Calculated properties

Crystal & Symmetry & Case & Theory & Remark & Result \\
\hline
Ti5In & - & (010) film, about 12 Å thick, with Nb for the outermost Ti & HSE12 & - & density of electronic states g(E) within roughly 0.2 eV on either side of the Fermi level 0.835 states/eV per atom \\
BiRuF6 & R-3 & Ti_Ru, 1 in 4 & r2SCAN & doubtful: the moment doesn't fit the electron count, so bands are partly filled on this k-mesh & total spin moment per cell 2.911 μ_B; maximum site-projected spin moment 0.601 μ_B \\
K2SrThS4 & P2/m & neutral Vac_K (site 1 of 2), 48-atom cell, from the pure elements & r2SCAN & - & defect formation energy 3.90 eV \\
HfZrNbS6 & - & 2D slab & r2SCAN+SOC & - & density of electronic states g(E) within roughly 0.4 eV on either side of the Fermi level 0.474 states/eV per atom \\
AgTl2VCl6 & - & (10-10) surface slab, about 12 Å thick (on the ordered crystal's own axes) & PBEsol & - & work function Φ 4.95 eV \\
Nb2VB6 & R-3m & - & r2SCAN & - & formation energy per atom -0.73 eV/atom \\
HPbOI & C2/m & neutral Vac_H, 32-atom cell, from the pure elements & mBEEF & doubtful: it includes the strain energy of another functional's geometry & defect formation energy 2.39 eV \\
Ti3Te & - & (111) surface slab, about 7 Å thick & r2SCAN & - & work function Φ 3.85 eV \\
Li3SrNb4O12 & Im-3 & neutral Vac_Li, 40-atom cell, from the pure elements & r2SCAN & - & defect formation energy 2.21 eV \\
La5NS4 & R-3m & (11-20)-oriented surface, 7.9 Å film & r2SCAN & - & nearest-neighbor distance averaged over all atoms 2.709 Å; film thickness (nucleus to nucleus) 6.341 Å; shortest interatomic contact 2.318 Å \\
ordered Ag3PTe0.5S3.5 & Pm & - & PBEsol & - & volume per atom 21.3 Å³/atom \\
AgIn3 & P-6m2 & (11-20)-oriented surface, 8.1 Å film & AM05 & doubtful: it includes the strain energy of another functional's geometry & specific surface energy 0.43 J/m^2 \\
L10 FeNi & - & (1 1 0)-oriented surface, 7.0 Å film & mBEEF & - & work function Φ 4.58 eV \\
Ir3Zn7 & C2/m & (1 0 0)-oriented surface, 20.0 Å film & HSE06 & doubtful: it includes the strain energy of another functional's geometry & specific surface energy 1.81 J/m^2 \\
MoCu5 & P4/mmm & - & r2SCAN & - & lattice constant a 2.557 Å; c 11.16 Å \\
HfTaV2Ge2 & P4mm & - & HSE06 & - & density of electronic states g(E) within roughly 0.4 eV on either side of the Fermi level 0.307 states/eV per atom \\
TaV5C4 & C2/m & - & r2SCAN & - & density of electronic states g(E) within roughly 0.2 eV on either side of the Fermi level 0.549 states/eV per atom \\
cinnabar CdTe & P3121 & Mg substituting for Cd, 1 in 12 & PBEsol & - & lattice constant a 4.513 Å; c 10.29 Å; mean distance between the dopant and its 4 nearest neighbours 2.816 Å; per-atom volume change ΔV/V0 -0.214 % \\
CsCdInP2 & C2/m & (1 0 0)-oriented surface, 13.7 Å film & HSE06 & - & specific surface energy 0.23 J/m^2 \\
Pt3Ag2 & I4/mmm & (110) surface, 5.9 Å film & r2SCAN & - & nearest-neighbor distance averaged over all atoms 2.740 Å; film thickness (nucleus to nucleus) 4.159 Å; shortest interatomic contact 2.661 Å \\
ZrWSi & Pnma & (1 0 0)-oriented surface, 10.4 Å film & LDA & - & density of electronic states g(E) within roughly 0.2 eV on either side of the Fermi level 0.677 states/eV per atom \\
NbMo2Pt & P42/mmc & - & r2SCAN & - & density of electronic states g(E) within roughly 0.4 eV on either side of the Fermi level 1.077 states/eV per atom \\
MgSn2Sb2 & Cmc21 & (1 1 0)-oriented surface, 9.1 Å film & HSE03 & doubtful: this k-mesh is coarse for a metal & valence band maximum below the vacuum level 4.20 eV \\
Cu2Sb2S5 & C2/m & sheet, 2 layers & HSE06+D3(BJ) & - & density of electronic states g(E) within roughly 0.2 eV on either side of the Fermi level 0.428 states/eV per atom \\
ordered Cd0.5Zn0.5Te & P3m1 & neutral Zn_Cd, 36-atom cell & HSE06 & - & computed width of the largest electronic gap close to EF 1.634 eV; computed occupied-unoccupied gap 1.634 eV \\
chalcopyrite copper gallium telluride & I-42d & Sb_Cu, 1 in 8 & r2SCAN & doubtful & substitution energy E_sub 3.38 eV \\
PdNi6 & R-3m & Co substituting for Ni (site 2 of 3), 16.7% Co & vdW-DF2 & - & density of electronic states g(E) within roughly 0.4 eV on either side of the Fermi level 1.405 states/eV per atom; DOS spin polarization near EF -57.78 %; total spin moment per cell 4.829 μ_B; maximum site-projected spin moment 1.629 μ_B \\
Ga5Al2P4Sb3 & Cm & neutral P vacancy (site 4 of 4), 42-atom cell, from the pure elements & PET-OMat-S (machine-learned potential) & - & defect formation energy 2.69 eV \\
MgGaVS3Se & Cm & - & r2SCAN & - & maximum site-projected spin moment 1.859 μ_B; median optical transition energy 5.094 eV \\
Y4Ni2Ru2Ga & Cm & - & r2SCAN & - & volume per atom 20.0 Å³/atom \\
UO3 & P212121 & (100) surface, 10.4 Å film & HSE06 & - & valence band maximum below the vacuum level 7.93 eV \\
ordered In0.4Ga0.6P0.4Sb0.6 & Cm & - & r2SCAN & doubtful: the gap is so narrow that the bands may be inverted & electron band mass 0.04 m0 \\